Computed values

[HISS] bixbyite Y₂O₃, point defect Bi_Y, Y site in a shell of 6 O, mean radius 2.28 Å, charge states -1 and -2 with net moments of 1 μB and 0 μB respectively, the -2 state being metastable (remark: one charge is never the lowest (negative U)): mass-weighted displacement ΔQ between the charge states (-1/-2) = 6.73 amu^½ Å, largest displacement of an atom between the charge states (-1/-2) = 0.44 Å
[PBEsol at r2SCAN's lattice] gallium nitride (GaN), Fe_Ga–Mg_Ga center, charge 0, Cs symmetry, local vibrational mode: the 3rd highest of 3, in a phonon gap (remark: its lab check passed, but had no case like this): harmonic wavenumber = 351 cm-1
[optB88-vdW//rev-vdW-DF2] the reaction Ru(Me-amd)2(CO)2* → Ru(CH3NC(CH3)NCH2)(Me-amd)(CO)2* + H* on Ru(0001) precovered with 5.0 CH3 per nm², 1.59 nm² cell, Me-amd: N,N'-dimethylacetamidinate (remark: the same calculation in rev-vdW-DF2 missed its lab check on clean surfaces' barriers): activation barrier from the adsorbed reactant = 0.68 eV
[r2SCAN] AlP (space group F-43m), in shear on (111) along [-1-12], other stresses relaxed: strain normal to the plane (at 1.4% shear strain) = 0.0 %, strain normal to the plane (at 3.5% shear strain) = 0.0 %, strain normal to the plane (at 7% shear strain) = 0.1 %, strain normal to the plane (at 10.5% shear strain) = 0.2 %, strain normal to the plane (at 14% shear strain) = 0.4 %, strain normal to the plane (at 17.5% shear strain) = 0.8 %
[r2SCAN] amorphous Ga-Zn oxide (Ga:Zn = 2:1), O atom (bonded to 3 Ga; 2.76 Å from the defect) at an O vacancy holding one H (charge -1; as H on metal; the missing O was bonded to 3 Ga; nearest metals Ga at 1.5 Å, Ga at 1.7 Å, Ga at 2.1 Å, Zn at 3.6 Å and Ga at 3.6 Å) (remark: not checked against measurements; a learned potential made the glass; metals trap two of the electrons; without the cell's charged background, about 0.2 eV higher per unit of positive charge; with the core hole its sign may differ): initial-state O 1s binding-energy shift (relative to its element's mean in the defect-free film) = -0.23 eV, initial-state O 1s binding-energy shift (relative to the same atom without the defect) = -0.21 eV
[ωB97M-V/SMD//B3LYP-D4] aqueous etch step in which the Si-O bond of the Ti-silicate cluster SiF₃-OTi(OH)₃ is acid-hydrolyzed with H₃O⁺, 3 added explicit waters, c(etchant) = 1 mol/L, along the associative path (remark: this method missed its lab check; includes the metal's uptake of water; the metal may hold too few waters; forms with a further bridge, which can be much lower, were left out): electronic energy of the product complex relative to the separated reactants = -91.6 kJ/mol
[PBEsol on HSE06 geometries] m-HfO₂, Si_Hf–Zr_Hf center, charge -1, spin 1/2, about C1 symmetry, nucleus: Zr with 7 O at 2.09 to 2.22 Å, part of the defect, 3.33 Å from the atom with the most spin: quadrupole coupling eQVzz/h of ⁹¹Zr = 33.3 MHz, net spin on the atom (in its Voronoi cell) = 0.014 electrons
[r2SCAN+rVV10] (Li, Y)-codoped ZnO in the rocksalt structure (8.33% and 8.33% of cation sites, respectively), zero stress, one Zn₄₀Li₄Y₄O₄₈ special quasirandom structure (SQS) (remark: this method missed its lab check): energy relative to the wurtzite phase = 58.1 meV per formula unit
[r2SCAN+rVV10] polar orthorhombic (Pca21) Hf0.25Zr0.75O2 with La on 6.25% of the cation sites and compensating vacancies on 1.56% of the O sites, stress-free, one quasi-random Zr23Hf7La2O63 cell, single domain, axis 1 the long one and 3 along the polarization as counted from fluorite (remark: not checked against measurements): piezoelectric constant e33 = -1.62 C/m², piezoelectric constant e31 = -1.65 C/m², piezoelectric constant e32 = -1.86 C/m², piezoelectric constant e15 = -0.30 C/m², piezoelectric constant e24 = 0.63 C/m²
[BEEF-vdW on rev-vdW-DF2 geometries] clean rutile SnO₂(110) slab, ordered monolayer of the amine C10H6F17N (R-NH2 → RNH2*, R = 1H,1H,2H,2H-perfluorodecyl), 2.33 × 10¹⁴ molecules/cm², 1 per cell (remark: this kind of calculation missed its lab check; sensitive to the slab's thickness; such changes were mostly too negative): change in work function on coating (the step in the vacuum level, with no band bending) = -1.41 eV
[HSE06-D3(BJ)//r2SCAN+rVV10] (-111) surface of monoclinic ZrO₂, hydroxylated with 4.5 bridging OH per nm², reaction O-H* + HfCp(NMe2)3 → O-Hf(C5H5)(NMe2)2* + HNMe2 (first ligand exchange), A_cell = 1.33 nm² (remark: not checked against measurements): reaction energy (from the separated reactants to the separated products) = -2.44 eV, reaction energy (from the separated reactants to the separated products, at the best site found) = -2.49 eV, reaction energy (from the separated reactants to the adsorbed products, before desorption) = -2.60 eV, desorption energy of the gaseous product = 0.16 eV
[LAK with a full core hole on r2SCAN geometries] a-InZnO (In:Zn = 1:1), O atom (neighbours Zn at 1.94 Å (which has 4 O), In at 2.13 Å (5 O), In at 2.24 Å (5 O), In at 2.24 Å (6 O)), quenched, defect-free, sample ID 6, 1 eV broadening applied, energy calibrant: measured ZnO peak (remark: not checked against measurements; a learned potential made the glass): peak cross-section of the O K-edge absorption (1st of 4 peaks) = 1.05 Mb, peak cross-section of the O K-edge absorption (2nd of 4 peaks) = 0.64 Mb, peak cross-section of the O K-edge absorption (3rd of 4 peaks) = 0.59 Mb, peak cross-section of the O K-edge absorption (4th of 4 peaks) = 0.36 Mb
[r2SCAN ΔSCF] amorphous InGaZnO_x (In/Ga/Zn molar ratio 2/1/2), O atom (neighbours Ga at 1.88 Å (which has 4 O), In at 2.06 Å (5 O), In at 2.30 Å (6 O); 2.24 Å from the defect) at an O vacancy (charge +2; the missing O was bonded to 2 In and 1 Ga; nearest metals Ga at 2.0 Å, In at 2.2 Å, In at 2.5 Å, Ga at 3.3 Å and Zn at 3.6 Å) (remark: not checked against measurements; a learned potential made the glass; includes a lasting rearrangement of the glass; without the cell's charged background, about 0.2 eV higher per unit of positive charge): core-level O 1s binding-energy shift (relative to its element's mean in the defect-free film) = 0.25 eV
[r2SCAN on r2SCAN+rVV10 geometries] a-CaMgSi₂O₆, reaction Mg-O + NH3 → Mg-NH2 + H-O of one molecule with one Mg-O bond, at the bond site of the lowest-energy saddle point identified (remark: barely checked against measurements; a learned potential made the glass; probably about 0.2 eV too low, to judge by coupled cluster on molecules; the search is unsure in glasses with a metal; not counting bonds whose product is barely a minimum): activation barrier (from the molecule's lowest state beside the bond) = 1.30 eV
[r2SCAN on HSE06 geometries] hafnon (HfSiO₄), Al_Si–Hᵢ center, charge -1, spin 1/2, about C1 symmetry, nucleus: Hf with 8 O at 2.11 to 2.27 Å, 4.17 Å from the atom with the most spin (remark: this charge is never the stable one): net spin on the atom (in its Voronoi cell) = 0.007 electrons
[r2SCAN] wurtzite CdSe, space group P6₃mc (No. 186), doped with Cl at 2.78% of the Se sites (4.9×10^20 cm^-3), without spin-orbit coupling, r2SCAN+rVV10 cell size and shape kept as before doping, periodically spaced neutral dopants (remark: not checked against measurements): Fermi level above the conduction band edge = 1.071 eV
[LDA] zinc blende ZnO with Li on 16.7% of the cation sites and In on 16.7% of the cation sites, stress-free, one quasi-random Zn32Li8In8O48 cell (remark: not checked against measurements): energy relative to the wurtzite phase = 4.1 meV per formula unit
[HSE06] ordered Mg₀.₇₅Cd₀.₂₅Te (space group P-43m, cubic), point defect Sb_Cd, alloy with ordered site occupancies: emission width at 300 K (hole capture at charge 0) = 0.50 eV
[RPBE ΔSCF on r2SCAN+rVV10 geometries] bare Cu(111), surface Cu atom (bonded to 9 Cu, and to S of the adsorbate; 0.1 Å above the adsorbate-free surface's top heavy atom) beside intact adsorbed HexSH, coverage 0.67 per nm² (remark: its lab check passed, but had no case like this): core-level Cu 2p3/2 binding energy (from the Fermi level, calibrated to one measured line) = 932.83 eV, core-level Cu 2p3/2 binding-energy shift (relative to the substrate's own line) = 0.02 eV
[harmonic transition-state theory on optB88-vdW//rev-vdW-DF2] reaction Mo((CH3)3CN)2(N(CH3)2)2* + H* → Mo((CH3)3CN)2(N(CH3)2)* + HN(CH3)2* on Mo/Si-terminated tetragonal MoSi2(110) (remark: the same calculation in rev-vdW-DF2 missed its lab check on barriers): log10 of the forward rate constant in s⁻¹ (200 °C, per site at unit coverages) = 2.3, log10 of the forward rate constant in s⁻¹ (300 °C, per site at unit coverages) = 4.4, log10 of the forward rate constant in s⁻¹ (400 °C, per site at unit coverages) = 5.9, log10 of the backward rate constant in s⁻¹ (300 °C, per site at unit coverages) = -6.0
[PBEsol ΔSCF on r2SCAN+rVV10 geometries] pristine (101) facet of anatase TiO₂, surface Ti atom (bonded to 5 O, and to N of the adsorbate; 0.7 Å below the adsorbate-free surface's top heavy atom; one of 2 alike) beside intact adsorbed SiMe2(NMe2)2, adsorbed at a surface density of 0.86 × 10¹⁴ per cm² (remark: its lab check passed, but had no case like this; less sure, as electrons probably drifted into a level that the hole pulls down; less sure for a transition metal in a compound): core-level Ti 2p3/2 binding-energy shift (relative to the substrate's own line) = -0.10 eV
[r2SCAN molecular dynamics] bare Si(100)-p(2×2) surface with asymmetric dimers, one impact of a neutral 25 eV Ar atom, angle of incidence 75° (normal = 0°), 0.90 Å from Si at the top and 1.96 Å from Si 0.7 Å below the top, 0 K, depth below the topmost host atom, negative for positions above it (remark: one trajectory, not a mean): kinetic energy of the projectile (at 1.2 fs) = 25.00 eV, kinetic energy of the projectile (at 7.1 fs) = 24.94 eV, kinetic energy of the projectile (at 13 fs) = 24.75 eV, kinetic energy of the projectile (at 19 fs) = 24.48 eV, kinetic energy of the projectile (at 25 fs) = 24.36 eV, kinetic energy of the projectile (at 31 fs) = 24.48 eV
[rev-vdW-DF2//r2SCAN+rVV10] initially clean GaAs(110) after adsorption of 17.7 Cl atoms per nm², 1.35 nm² slab cell (remark: a rebuilt layer, which a real surface needn't reach; r2SCAN+rVV10 missed its lab check on level shifts): shift of the vacuum level from the unmodified surface (against the potential deep in the slab) = 1.66 eV
[PBEsol on HSE06 geometries] Si2N2O (space group Cmc21), Sc on Si's site, charge 0, spin 1/2, about C1 symmetry, nucleus: N with 3 Si at 1.72 to 1.73 Å, 2.76 Å from the atom with the most spin: isotropic ¹⁴N hyperfine coupling a = 0.78 MHz, axial ¹⁴N hyperfine coupling b (A∥ = a + 2b) = 3.13 MHz, quadrupole coupling eQVzz/h of ¹⁴N = -1.62 MHz, net spin on the atom (in its Voronoi cell) = 0.060 electrons